Calculated properties

Crystal & Space group & Theory & V/N [Å^3/atom] \\
\hline
monoclinic copper germanium sulfide & - & DFT (PBEsol) & 18.1 \\
LaBiTi2O6 & P4/mmm & LAK & 12.8 \\
ordered Hf$_{0.5}$Ti$_{0.5}$O$_{2}$ & C2/m & PET-OMAD-S (machine-learned potential) & 12.5 \\
CoFeB$_{2}$ & Pmc2$_{1}$ & DFT (PBE) & 7.9 \\